According to r2SCAN+rVV10, the band of the bend of OH bonded to Si (mixed with the Si-O stretch of OH bonded to Si; motion of the slab's own bonds; 3 modes per cell) at the reacting site before the step O-H* + Si(nPr)(OMe)3 → O-Si(OMe)3* + C3H8 on α-cristobalite SiO2(101) slab bearing 4.9 single silanols (≡Si-OH) per square nanometer of surface (A_cell = 1.6 nm²) (remark: not checked against measurements) has an infrared intensity (per cell, field normal to the surface) of 8.2 km/mol.